Computed values

Task: estimate the r2SCAN+rVV10 result for I41/amd HfSiO4(101) on Im-3m Nb(110) (remark: an idealized interface; this method failed its lab check).
Answer: inverse interface capacitance (electronic response only) -0.6 m²/F and additional equivalent oxide thickness (EOT) with clamped ions -0.2 angstrom

Task: estimate the r2SCAN+rVV10 result for CdZnTe2(001) [zincblende (100)]/ZnSnSb2(100), fit 3.
Answer: minimum film–substrate interatomic distance 2.56 angstrom

Task: estimate the r2SCAN+rVV10 with HSE06 band edges result for CuBS2(101) deposited on rhombohedral Ga2O3(01-12).
Answer: valence band offset of CuBS2 with respect to Ga2O3 2.38 eV and conduction band offset of CuBS2 with respect to Ga2O3 0.48 eV

Q: What does r2SCAN with HSE06 band edges give for β-Ga2O3(001) with a RhBi overlayer (remark: this method failed its lab check)?
A: The n-SBH is 1.53 eV and the p-SBH is 2.65 eV.